Simulation summary

Calculations on tetragonal ScTiAl2 (space group P4/mmm, tetragonal) with r²SCAN yield an unsigned quadrupole coupling constant (QCC) of Ti of 14.8 MHz, a Ti NQR frequency ν_NQR (highest line) of 3.18 MHz, a main component Vzz of the EFG tensor at Al of -2.34 ×10²¹ V/m², an Al-site field-gradient asymmetry parameter of 0.00, an unsigned quadrupole coupling constant (QCC) of Al of 8.31 MHz and an Al NQR frequency ν_NQR (highest line) of 2.49 MHz.
Calculations on Lu2O2S (space group P-3m1) with r²SCAN yield a splitting of the top two valence bands of 0.00 eV.